When one impact of a neutral 6.8 eV Xe atom on pristine Pt(111) (incident axis tilted 45° from the surface normal, two top-layer Pt atoms 0.92 and 1.05 Å off axis, slab T = 0 K, at the time step of largest force on the projectile) is calculated with RPBE on r2SCAN geometries (remark: not checked against measurements; one trajectory, not a mean), the potential energy (relative to the slab at rest and the projectile far away) is 4.12 eV.
When one impact of a neutral 50 eV Ar atom on (100)-oriented silicon with 13.5 × 10¹⁴ fluorine atoms/cm² added to its bare p(2×2) asymmetric-dimer surface (incident at 75° from the normal, on a line that passes 1.42 Å from F 0.9 Å above the top and 1.69 Å from F 0.3 Å above the top, slab at 0 K, at the moment of the greatest force on the projectile) is calculated with PBEsol on r2SCAN geometries (remark: not checked against measurements; one trajectory, not a mean), the potential energy (relative to the slab at rest and the projectile far away) is 3.92 eV.